Simulation summary

* hexagonal Ba2PtCoSb2 (P-6m2): HSEsol (remark: doubtful) average volume per atom 29.0 A^3/atom
* tetragonal V7Rh (I4/mmm), -2% biaxial strain parallel to (001): r²SCAN average volume per atom 12.9 A^3/atom
* tetragonal Y3Ru2In (P4/mmm), +1% strain applied along the [100] axis: GGA-PBEsol average volume per atom 21.3 A^3/atom
* orthorhombic In2Te (Cmcm): GGA-PBEsol average volume per atom 29.4 A^3/atom